Computed values

## 3C-silicon carbide, substitutional Sn impurity at the Si site, 1 × 10²⁰ neutral defects per cubic centimeter
PBEsol (partly with r2SCAN force constants) + T-matrix and Boltzmann transport results
remark: the same calculation in r2SCAN missed its lab check; from a small supercell, whose images affect the defect strongly
mean phonon-defect scattering rate at 2 THz (mass perturbation only): 1.0 ns⁻¹
mean phonon-defect scattering rate at 3 THz (mass perturbation only): 8.9 ns⁻¹
mean phonon-defect scattering rate at 4 THz (mass perturbation only): 75 ns⁻¹
mean phonon-defect scattering rate at 6 THz (mass perturbation only): 230 ns⁻¹
mean phonon-defect scattering rate at 8 THz (mass perturbation only): 75 ns⁻¹
mean phonon-defect scattering rate at 12 THz (mass perturbation only): 62 ns⁻¹